1. orthorhombic CaOsN3 [Cmcm]: DFT (r2SCAN) density 6.578 g/cc, nearest-neighbor distance averaged over all atoms 1.731 angstrom, cell length a 3.929 angstrom, b 12.14 angstrom, c-axis length 5.764 angstrom, average of the 4 shortest interatomic distances from the Os site 1.918 angstrom
2. orthorhombic InPbBi [Pnma]: DFT (r2SCAN) density 9.657 g/cc, nearest-neighbor distance averaged over all atoms 3.268 angstrom, cell length a 9.226 angstrom, b 3.470 angstrom, c-axis length 11.41 angstrom, average of the 10 shortest interatomic distances from the Pb site 3.477 angstrom
3. orthorhombic Ge3N [Cmmm]: r²SCAN+rVV10 density 2.789 g/cc, nearest-neighbor distance averaged over all atoms 2.021 angstrom, cell length a 6.989 angstrom, b 12.08 angstrom, c-axis length 6.539 angstrom, average of the 3 shortest interatomic distances from the Ge site 2.328 angstrom
4. trigonal SrSnV2O8 [P-3m1]: DFT (r2SCAN) density 3.915 g/cc, nearest-neighbor distance averaged over all atoms 1.804 angstrom, c-axis length 6.886 angstrom, average of the 6 shortest interatomic distances from the Sn site 2.035 angstrom
5. cubic Zr4Pt7Ge6 [Im-3m]: DFT (r2SCAN) density 12.51 g/cc, nearest-neighbor distance averaged over all atoms 2.678 angstrom, cell length a 8.316 angstrom, average distance from the Pt site to its first coordination shell 2.600 angstrom
6. TiCo2CuAl2 [Amm2]: DFT (r2SCAN) density 6.372 g/cc, nearest-neighbor distance averaged over all atoms 2.476 angstrom, cell length a 2.881 angstrom, b 4.102 angstrom, c-axis length 12.49 angstrom, average of the 8 shortest interatomic distances from the Cu site 2.541 angstrom
7. Zr3RuZn2 [I4/mmm], I4/mmm order with 56% unlike pairs: DFT (r2SCAN) density 7.762 g/cc, nearest-neighbor distance averaged over all atoms 2.848 angstrom, cell length a 4.699 angstrom, c-axis length 19.59 angstrom
8. tetragonal FeRh2Al [P4/mmm]: DFT (PBEsol) density 9.190 g/cc, nearest-neighbor distance averaged over all atoms 2.564 angstrom, cell length a 2.956 angstrom, c-axis length 5.970 angstrom, average of the 14 shortest interatomic distances from the Al site 2.734 angstrom
9. BaCa4Bi2O2 [Pmm2]: DFT (r2SCAN) density 5.208 g/cc, nearest-neighbor distance averaged over all atoms 2.610 angstrom, cell length a 4.856 angstrom, b 5.024 angstrom, c-axis length 9.770 angstrom, average of the 2 shortest interatomic distances from the Ba site 2.564 angstrom
10. body-centered cubic K: DFT (PBEsol) density 0.952 g/cc; vs lab value: density 0.86 g/cm³ (bcc)
11. Pd3WSSe4 [P3m1]: r²SCAN+rVV10 density 7.816 g/cc, nearest-neighbor distance averaged over all atoms 2.497 angstrom, cell length a 3.815 angstrom, c-axis length 14.35 angstrom, average of the 3 shortest interatomic distances from the W site 2.437 angstrom
12. MgSnCSe [Aem2]: DFT (r2SCAN) density 4.647 g/cc, nearest-neighbor distance averaged over all atoms 2.255 angstrom, cell length a 7.635 angstrom, b 7.569 angstrom, c-axis length 11.58 angstrom
13. 2H-NbS2 [P63/mmc]: r²SCAN+D3(BJ) (remark: doubtful: a label or description may not fit the structure that was computed) density 4.457 g/cc, c-axis length 12.18 angstrom; vs lab value: density 4.41 g/cm³ (hexagonal), a = 3.31, c = 11.89 Å (hexagonal, two-layer)
14. orthorhombic CoSn2 [Fddd]: DFT (PBEsol) density 9.168 g/cc, nearest-neighbor distance averaged over all atoms 2.648 angstrom, cell length a 5.215 angstrom, b 9.586 angstrom, c-axis length 17.18 angstrom, average of the 4 shortest interatomic distances from the Sn site 2.703 angstrom
15. tetragonal ZnMnPd6 [P4/mmm]: DFT (r2SCAN) density 10.69 g/cc, nearest-neighbor distance averaged over all atoms 2.745 angstrom, cell length a 3.890 angstrom, c-axis length 7.790 angstrom, average of the 12 shortest interatomic distances from the Mn site 2.758 angstrom
16. tetragonal Fe2InO [I41/amd]: DFT (PBEsol) (remark: not the ground state) density 6.593 g/cc, nearest-neighbor distance averaged over all atoms 2.112 angstrom, cell length a 4.649 angstrom, c-axis length 11.31 angstrom, average of the 20 shortest interatomic distances from the In site 3.304 angstrom
17. SrNiBr6 [R-3]: hybrid DFT (HSE06) density 4.345 g/cc, nearest-neighbor distance averaged over all atoms 2.476 angstrom, cell length a 6.675 angstrom, c-axis length 18.59 angstrom, average distance from the Br site to its first coordination shell 2.380 angstrom
18. tetragonal FeZrF6 [P4/mmm], P4/mmm order with 67% unlike pairs: DFT (r2SCAN) density 3.176 g/cc, nearest-neighbor distance averaged over all atoms 2.007 angstrom
19. orthorhombic Ba2SrZn3In9 [Fmm2]: DFT (r2SCAN) density 6.539 g/cc, nearest-neighbor distance averaged over all atoms 2.906 angstrom, cell length a 6.709 angstrom, b 20.00 angstrom, c-axis length 12.05 angstrom, average of the 5 shortest interatomic distances from the Zn site 2.782 angstrom
20. Cs6AgAuS2 [P-6m2]: hybrid DFT (HSE06) density 3.420 g/cc, nearest-neighbor distance averaged over all atoms 3.487 angstrom, cell length a 8.708 angstrom, c-axis length 8.622 angstrom, average of the 6 shortest interatomic distances from the S site 3.271 angstrom
21. tetragonal FeMn4Ni4 [I4/mmm]: DFT (PBEsol) (remark: not the ground state; doubtful) density 9.216 g/cc, nearest-neighbor distance averaged over all atoms 2.396 angstrom, cell length a 7.303 angstrom, c-axis length 3.449 angstrom, average of the 12 shortest interatomic distances from the Mn site 2.431 angstrom
22. hexagonal Hf3Pd2Sn3 [P-62m]: DFT (r2SCAN) density 11.32 g/cc, nearest-neighbor distance averaged over all atoms 2.858 angstrom, cell length a 7.643 angstrom, c-axis length 3.202 angstrom, average of the 12 shortest interatomic distances from the Sn site 3.129 angstrom
23. orthorhombic Cu2SiSe2Te [Imm2]: DFT (r2SCAN) density 5.442 g/cc, nearest-neighbor distance averaged over all atoms 2.369 angstrom, cell length a 4.007 angstrom, b 11.74 angstrom, c-axis length 5.717 angstrom, average of the 4 shortest interatomic distances from the Si site 2.438 angstrom
24. MgSnS2 [Pmm2]: DFT (r2SCAN) density 3.996 g/cc, nearest-neighbor distance averaged over all atoms 2.647 angstrom, cell length a 3.837 angstrom, b 5.593 angstrom, c-axis length 12.03 angstrom